Calculated properties

r2SCAN predicts that a (001)-oriented surface of FeSi-type CrSi (slab thickness = 9.1 Å) (remark: doubtful) has a density of states within about 0.2 eV of the Fermi level of 0.931 states/eV per atom.

PBEsol gives a neutral copper-on-aluminum antisite defect (next to 8 Al, 1 Cu and 5 Ni) in Ni₂CuAl₃ [No. 99] (periodic cell with 24 atoms) a density of states within about 0.4 eV of the Fermi level of 0.364 states/eV per atom.

PBEsol gives a neutral phosphorus-on-arsenic antisite defect in Ga₃P₂As [No. 115] (periodic cell with 24 atoms) a mean outward shift of the defect site's first shell of neighbours of -0.062 Å and a largest shift of a host atom of 0.065 Å.

As measured, Nb2O5 (phase not stated) has an electron affinity of 4.25 eV (from conduction band minimum versus vacuum). PBEsol gives a (010)-oriented surface of Nb₂O₅ [No. 59] (slab thickness = 6.5 Å) an electron affinity of 4.03 eV.

PET-OMAD-S (machine-learned potential) predicts that Sc4AlInN6 [Cm] has a formation energy of -1.53 eV/atom.

MACE-MPA-0 (machine-learned potential) gives the (10-10) surface of AlInO3 [P63/mmc] (5.6 Å film) a surface energy of 0.75 J/m2.

LDA gives 4H-SnS₂ a volume of 21.5 Å³/atom.

PBE gives a (110)-oriented surface of TaCo₂Al [No. 123] (slab thickness = 9.8 Å) a computed band gap of 0.00 eV.

LDA+SOC gives the neutral tungsten vacancy in WS₂ [No. 194] (S-rich case, periodic cell with 24 atoms) (remark: doubtful: it includes the strain energy of another functional's geometry) a formation energy of 3.56 eV.

LDA gives V substituting for Ti in pre-perovskite PbTiO3 [I4/m] (12.5% V) a computed widest gap near the Fermi level of 1.817 eV and a computed gap between filled and empty levels of 0.278 eV.

PBEsol gives bismuth incorporated on the tin sublattice in Ba₂Sn [No. 62] (1 out of 8) (remark: doubtful) a lattice constant a of 8.246 Å.

PBEsol predicts that the (100) surface of ZrTiGe2Si2 [C2] (6.6 Å film) has a mean distance to the nearest neighbour of 2.598 Å, a distance between the film's outermost nuclei of 4.531 Å and a shortest distance between two atoms of 2.506 Å.